Simulation summary

the gas-phase dissociative ionization e⁻ + TeMe(NCO) → TeMe⁺ + NCO + 2 e⁻ was studied in r²SCAN-D4//ωB97X-D3(BJ) (remark: not checked against measurements), where its thermochemical onset at 0 K equals 10.77 eV. the gas-phase dissociative ionization e⁻ + CoCp → Co + Cp⁺ + 2 e⁻ was studied in PBE0-D3(BJ)//ωB97X-D3(BJ) (remark: not checked against measurements), where its thermochemical onset at 0 K equals 11.07 eV. the gas-phase dissociative electron attachment e⁻ + InH2(OiPr) → InH(OiPr)⁻ + H was studied in PBE0-D3(BJ)//ωB97X-D3(BJ) (remark: not checked against measurements), where its thermochemical onset at 0 K equals 1.00 eV. Within ωB97M-V//ωB97X-D3(BJ), the electron-attachment-induced cleavage of vapor-phase H$_{2}$NO into neutral NH$_{2}$ and the atomic oxygen anion (remark: not checked against measurements) is found to have a thermochemical onset at 0 K of 2.45 eV. Within CCSD(T)//ωB97X-D3(BJ), the electron-attachment-induced cleavage of vapor-phase ReOCl into neutral ReCl and the atomic oxygen anion (remark: not checked against measurements; some of this molecule's thresholds have a large triples correction; a ground state's spin is unsure) is found to have a thermochemical onset at 0 K of 5.22 eV. Within ωB97M-V//ωB97X-D3(BJ), the gas-phase dissociative ionization e⁻ + AcOnBu → CH3CH2CH2CH2O + CH3CO⁺ + 2 e⁻ (parent molecule: butyl acetate) is found to have a thermochemical onset at 0 K of 11.10 eV. the gas-phase dissociative electron attachment e⁻ + SrBr2 → SrBr + Br⁻ was studied in CCSD(T)//ωB97X-D3(BJ) (remark: not checked against measurements), where its thermochemical onset at 0 K equals 1.02 eV. Within B2GP-PLYP-D3(BJ)//ωB97X-D3(BJ), the dissociative (e,2e) reaction of gas-phase TiS leading to S⁺ and atomic Ti (remark: not checked against measurements; a ground state's spin is unsure) is found to have a thermochemical onset at 0 K of 14.77 eV. the electron-induced heterolytic cleavage GaF$_{2}$(NH$_{2}$) → GaF(NH$_{2}$)⁺ + F⁻ in the gas phase was studied in B2GP-PLYP-D3(BJ)//ωB97X-D3(BJ) (remark: not checked against measurements), where its thermochemical onset at 0 K equals 9.91 eV. Within r²SCAN-D4//ωB97X-D3(BJ), the reaction BHFCl(g) + e⁻ → BHCl⁻(g) + F(g) (remark: not checked against measurements) is found to have a thermochemical onset at 0 K of 6.62 eV. Within r²SCAN-D4//ωB97X-D3(BJ), the gas-phase dissociative ionization e⁻ + GeHEt → GeH⁺ + C2H5 + 2 e⁻ (remark: not checked against measurements) is found to have a thermochemical onset at 0 K of 10.32 eV. Within ωB97M-V//ωB97X-D3(BJ), the gas-phase dissociative ionization e⁻ + Fe(CO)3(NCMe) → Fe(CO)2(NCMe) + CO⁺ + 2 e⁻ (NCMe: acetonitrile) (remark: not checked against measurements; a ground state's spin is unsure) is found to have a thermochemical onset at 0 K of 15.50 eV. Within B2GP-PLYP-D3(BJ)//ωB97X-D3(BJ), the gas-phase dissociative ionization e⁻ + BH2Ph → BH2⁺ + Ph + 2 e⁻ (remark: not checked against measurements) is found to have a thermochemical onset at 0 K of 13.33 eV. Within PBE0-D3(BJ)//ωB97X-D3(BJ), the gas-phase dissociative ionization e⁻ + HfI(NMe2)3 → Hf(NMe2)3⁺ + I + 2 e⁻ (remark: not checked against measurements) is found to have a thermochemical onset at 0 K of 9.50 eV. Within ωB97M-V//ωB97X-D3(BJ), gas-phase DEA with rearrangement of the fragment anion (e⁻ + Zn(O$_{2}$CH)$_{2}$ → Zn(O$_{2}$CH)⁻ + O$_{2}$CH) (remark: not checked against measurements) is found to have a thermochemical onset at 0 K of 2.58 eV. the gas-phase ion-pair formation e⁻ + SiF2I → SiFI⁺ + F⁻ + e⁻ was studied in r²SCAN-D4//ωB97X-D3(BJ) (remark: not checked against measurements), where its thermochemical onset at 0 K equals 10.83 eV.